With PBEsol, we obtain for the iron metagermanate clinopyroxene (001) surface (slab thickness = 7.5 Å) a total magnetic moment per atom of 0.80 μ_B/atom.
With r2SCAN, we obtain for AlAu4Ti3 (I4/mmm) a total magnetic moment per atom of 0.28 μ_B/atom.
With EV93, we obtain for the VNiO4 (110) surface (C2/c) (slab thickness = 4.5 Å) a total magnetic moment per atom of 0.17 μ_B/atom.
With HSE06, we obtain for SrRh2O6 (P-31m) a total magnetic moment per atom of 0.44 μ_B/atom.
With r2SCAN, we obtain for the (100) surface of TaFeSi (Pnma) (12.2 Å film) (remark: doubtful) a total magnetic moment per atom of 0.16 μ_B/atom.
With PBEsol, we obtain for the Mn5WTi4 (101) surface (P4/mmm) (slab thickness = 11.6 Å) a total magnetic moment per atom of 0.34 μ_B/atom.
Calculations on the (10-11) surface of MnFe6Ge6 (P6/mmm) (3.8 Å film) with PBEsol yield a total magnetic moment per atom of 1.02 μ_B/atom.
With HSE06, we obtain for Sn2Au5Co (Pm) a total magnetic moment per atom of 0.23 μ_B/atom.
Calculations on SnCo2Fe2Mn2Si (P-4m2) with HSE06 yield a total magnetic moment per atom of 2.21 μ_B/atom.
Calculations on Pt2Co (Cmcm) with PBEsol+SOC yield a total magnetic moment per atom of 0.80 μ_B/atom.
With r2SCAN, we obtain for the BiCuTlCl6 (100) surface (C2) (slab thickness = 3.5 Å) a total magnetic moment per atom of 0.11 μ_B/atom.
Calculations on IrRb2O2F4 (C2/m) with r2SCAN yield a total magnetic moment per atom of 0.11 μ_B/atom.
With r2SCAN, we obtain for the vanadium dioxide (100) surface (P-1) (slab thickness = 9.2 Å) a total magnetic moment per atom of 0.33 μ_B/atom.
Calculations on the CuCo2Ti3 (11-20) surface (P-3m1) (slab thickness = 8.4 Å) with r2SCAN (remark: doubtful) yield a total magnetic moment per atom of 0.04 μ_B/atom.
Calculations on the triiron silicide (0001) surface (P63/mmc) (slab thickness = 8.1 Å) with rVV10 yield a total magnetic moment per atom of 1.47 μ_B/atom.
Calculations on the AgCoRu2 (11-20) surface (P3m1) (slab thickness = 4.0 Å) with PBEsol yield a total magnetic moment per atom of 0.46 μ_B/atom.
With HSE06, we obtain for the Mn2CrSrF8 (100) surface (Cmmm) (slab thickness = 10.5 Å) (remark: not the ground state) a total magnetic moment per atom of 1.17 μ_B/atom.
Calculations on the RhMnTe (110) surface (F-43m) (slab thickness = 6.4 Å) with WC yield a total magnetic moment per atom of 1.34 μ_B/atom.
Calculations on a (001) film of CmAs (about 12 Å thick, with Y for the outermost Cm) with HSE06 yield a total magnetic moment per atom of 1.75 μ_B/atom.
Calculations on the ZnNi2Co (10-10) surface (R-3m) (slab thickness = 3.6 Å) with HSE06 yield a total magnetic moment per atom of 0.92 μ_B/atom.
With r2SCAN, we obtain for TmRbO2 (R-3m) a total magnetic moment per atom of 0.50 μ_B/atom.
With PBEsol+SOC, we obtain for Cu2Np2RbCsS6 (Amm2) a total magnetic moment per atom of 0.44 μ_B/atom.
Calculations on a (110) film of CoPt2Cu (about 8 Å thick, with Al for the outermost Co) with HSE06 yield a total magnetic moment per atom of 0.39 μ_B/atom.
Calculations on the (010) surface of CoCu7 (P21/m) (3.7 Å film) with HSE06 (remark: doubtful: the result may owe much to the strain of another method's geometry) yield a total magnetic moment per atom of 0.28 μ_B/atom.
Calculations on Ni4Co3Fe (R3m) with PBEsol yield a total magnetic moment per atom of 1.22 μ_B/atom.
With HSE06, we obtain for the (100) surface of Co2Ni3Al2 (C2/m) (11.2 Å film) (remark: doubtful: the cells may be in different spin or electronic states, so their differences needn't come from the stated change) a total magnetic moment per atom of 0.71 μ_B/atom.
Calculations on the neptunium monosulfide (110) surface (Fm-3m) (slab thickness = 9.6 Å) with HISS yield a total magnetic moment per atom of 2.10 μ_B/atom.
With HSE06, we obtain for the AlCo4W (10-10) surface (P-3m1) (slab thickness = 12.0 Å) a total magnetic moment per atom of 1.33 μ_B/atom.
With r2SCAN, we obtain for the Ga5NiIr6 (001) surface (Immm) (slab thickness = 19.1 Å) a total magnetic moment per atom of 0.16 μ_B/atom.
With r2SCAN, we obtain for the (110) surface of CoNi5Cu4 (P4/mmm) (3.5 Å film) a total magnetic moment per atom of 0.60 μ_B/atom.
Calculations on the RhSr2BaO5 (100) surface (Immm) (slab thickness = 7.6 Å) with optPBE-vdW yield a total magnetic moment per atom of 0.11 μ_B/atom.
Calculations on the (11-20) surface of Co2Al5 (R-3m) (4.1 Å film) with PBEsol yield a total magnetic moment per atom of 0.25 μ_B/atom.